* amorphous HfO2/monolayer WSe2 stack, Se atom (bonded to 3 W at 2.50 Å; 3.5 Å from the defect's centre; 1.4 Å into the monolayer WSe2 from the other interface) at a Se vacancy (charge -1; spin moment 1 μB; 1.6 Å into the monolayer WSe2 from the interface) in a stack: HSE06 ΔSCF on HSE06+D3(BJ) geometries (remark: atoms' shifts narrowly missed their lab check; one small model of the interface; the mean of any spin-split line) Se 3d core-level shift vs. the average line in pristine monolayer WSe2 -0.56 eV